DFT results

Q: What does ωB97M-V/SMD//B3LYP-D4 with 12 explicit outer waters give for the [Sn(C2O4)(OH)(H2O)]⁻ anion in water (seesaw, singlet, ligand bound by 2 carboxyl O; ligand, in any protonation state: oxalate)?
A: The total outer-water charge (IAO) is -0.35 e.

Q: What does DD-r2SCAN give for a complex of an In vacancy and interstitial F in cubic indium oxide (indium site having 6 oxygen neighbours, mean distance 2.19 Å, excess of spin-up over spin-down worth 1 μB at charge -1 and 0 μB at charge -2) (remark: one charge is never the lowest (negative U); the same atoms are lower as another defect; it has rearranged away from the named sites)?
A: The generalised configuration coordinate offset ΔQ between the -1 and -2 charge states is 13.57 amu^½ Å and the largest atom displacement on changing charge state, -1/-2 is 2.18 angstrom.

Task: estimate the HSE06 result for a complex of a substitutional S impurity at the P site and a P vacancy in zinc blende indium phosphide (F-43m) (charge +1, spin 1/2, about C1 symmetry, nucleus: In with 3 P at 2.56 to 2.60 Å and 1 In at 3.22 Å, with the most spin) (remark: this charge is never the stable one; the isotropic part lacks core polarization).
Answer: Fermi contact hyperfine parameter a of ¹¹⁵In 1870 MHz and axial hyperfine parameter b for indium-115 (with A∥ = a + 2b) 87.6 MHz

Q: What does r2SCAN+rVV10 give for polar orthorhombic (Pca21) Hf0.5Zr0.5O2 with Er on 6.25% of the cation sites and compensating vacancies on 1.56% of the O sites ((111) film at 0% biaxial strain, one quasi-random Hf15Zr15Er2O63 cell, uniform polarization reversal with the polar and spacer layers swapping roles)?
A: The mean displacement of the anion sublattice relative to the cation sublattice is 0.535 angstrom and the effective charge per anion over the polarization reversal path is -1.96 e.

Task: estimate the PBEsol result for polar orthorhombic (Pca21) Hf0.5Zr0.5O2 with Al on 6.25% of the cation sites and Cl on 3.12% of the anion sites (stress-free, one quasi-random Hf15Zr15Al2O62Cl2 cell, single domain, axis 1 the long one and 3 along the polarization as counted from fluorite) (remark: not checked against measurements; uncertain, as one strain is very soft).
Answer: piezoelectric modulus d33 -2.8 pm/V, piezoelectric modulus d31 -7.4 pm/V, piezoelectric modulus d32 -2.6 pm/V, piezoelectric modulus d15 -7.5 pm/V and piezoelectric modulus d24 6.2 pm/V

Task: estimate the HSE06 result for a substitutional Pd impurity at the Ga site in cubic gallium phosphide (total magnetization (μB): 2 for q = +1, 3 for q = 0) (remark: the spin is unsure).
Answer: generalised configuration coordinate offset ΔQ between the +1 and 0 charge states 1.55 amu^½ Å and largest atom displacement on changing charge state, +1/0 0.08 angstrom

Task: estimate the PBEsol on r2SCAN+rVV10 geometries result for a shorted capacitor of polar (Pca21) ZrO2 (001) between Ti-ended TiN(111) electrodes (8 cation planes thick, rock-salt TiN strained to fit the film, abrupt single-domain model, polarization counted from cubic fluorite, with 1/2 O removed and 1/2 N added for each outermost cation at its top interface, polarized toward the top interface) (remark: not checked against measurements; a band edge is near the Fermi level in r2SCAN+rVV10, so carriers may spill into the film).
Answer: E_⊥ in the film (normal to the film plane, negative if opposing P) -3.0 MV/cm

Q: What does HISS give for a substitutional Pd impurity at the Al site in wurtzite aluminum nitride (P63mc) (total magnetization (μB): 2 for q = -1, 1 for q = -2)?
A: The generalised configuration coordinate offset ΔQ between the -1 and -2 charge states is 1.30 amu^½ Å and the largest atom displacement on changing charge state, -1/-2 is 0.11 angstrom.